optB86b-vdW on r2SCAN geometries run on molybdenum phosphide (MoP) [P-6m2, no. 187], sodium diffusion by exchange with a vacancy, substitutional on the Mo site, paired with V_Mo (remark: the same calculation in r2SCAN missed its lab check; a structure wasn't relaxed in its final electronic state) finished: activation energy of diffusion at a fixed vacancy concentration = 3.68 eV
PBEsol on r2SCAN geometries run on Mo3Si [Pm-3n], Li migration by the vacancy mechanism, on Mo's site, paired with a vacancy of Mo (remark: the same calculation in r2SCAN missed its lab check) finished: activation energy of diffusion at a fixed vacancy concentration = 2.23 eV